DFT results

| formula | system | functional | remark | result |
|---|---|---|---|---|
| W substituting for Al at the Σ3 (111)[1-10] symmetric tilt grain boundary in CsCl-type IrAl | one solute atom per 0.62 nm² | r2SCAN | not checked against measurements; the fracture surfaces are metastable | Rice-Wang change in the work of separation per solute atom (negative if embrittling) (solute at its most stable site on either fracture surface) 0.25 eV; change in the work of separation per area (solute at its most stable site on either fracture surface) 0.06 J/m²; free-surface segregation energy from a substitutional site in bulk IrAl (negative if bound) (solute at its most stable site on either fracture surface) -2.73 eV |
| fcc Al symmetric tilt Σ5 (210)/[001] GB with Bi solute | one solute atom per 0.89 nm² | r2SCAN | only its sign was checked against measurements | Rice-Wang change in the work of separation per solute atom (negative if embrittling) (solute at its most stable site on either fracture surface) -1.32 eV; change in the work of separation per area (solute at its most stable site on either fracture surface) -0.24 J/m² |
| carbon impurity at the CSL Σ3 (111)[1-10] symmetric tilt boundary in face-centred cubic iridium | one solute atom per 0.77 nm² | PBEsol | only its sign in r2SCAN was checked against measurements | Rice-Wang change in the work of separation per solute atom (negative if embrittling) (solute at its most stable site on either fracture surface) -2.18 eV |
| Ta substituting for Al at the Σ5 (310)[001] symmetric tilt grain boundary in CsCl-type NiAl | one solute atom per 0.78 nm² | r2SCAN | not checked against measurements; the host has moments that may be an artifact | Rice-Wang change in the work of separation per solute atom (negative if embrittling) (solute at its most stable site on either fracture surface) 0.22 eV; change in the work of separation per area (solute at its most stable site on either fracture surface) 0.05 J/m²; free-surface segregation energy from a substitutional site in bulk NiAl (negative if bound) (solute at its most stable site on either fracture surface) -0.29 eV |
| S substituting for Al at the metastable form of the coincidence interface of RuAl(110) with O-terminated α-quartz SiO2(0001) | one solute atom per 1.26 nm², matched at 10:6 surface cells, rotated by 0°, SiO2 strained by 1.1% and -1% | PBEsol | the same calculation in r2SCAN missed its lab check; an idealized interface, with no sites tried inside the SiO2; the partner has distorted; the clean interface may be only metastable; the interface was relaxed in a higher electronic state; the conductor would break within itself first; the fracture surfaces are metastable; the bare oxygen-rich face may have a lower form | Rice-Wang change in the work of separation per solute atom (negative if embrittling) (solute on the RuAl fracture surface) -1.32 eV |
| O at the Σ11 (113)[1-10] symmetric tilt grain boundary in bcc Mo | one solute atom per 0.99 nm² | RPBE | only its sign in r2SCAN was checked against measurements | Rice-Wang change in the work of separation per solute atom (negative if embrittling) (solute left where the cleavage finds it) -1.63 eV |
| Ru in the Σ5 (001) twist grain boundary of FCC Cu | one solute atom per 0.64 nm² | r2SCAN | only its sign was checked against measurements | Rice-Wang change in the work of separation per solute atom (negative if embrittling) (solute left where the cleavage finds it) 0.67 eV; change in the work of separation per area (solute left where the cleavage finds it) 0.17 J/m² |
| S_Al at the Σ3 (111)[1-10] STGB in CsCl-type RuAl | one solute atom per 0.62 nm² | r2SCAN | not checked against measurements; the fracture surfaces are metastable | Rice-Wang change in the work of separation per solute atom (negative if embrittling) (solute at its most stable site on either fracture surface) -2.00 eV; change in the work of separation per area (solute at its most stable site on either fracture surface) -0.52 J/m²; free-surface segregation energy from a substitutional site in bulk RuAl (negative if bound) (solute at its most stable site on either fracture surface) -2.52 eV |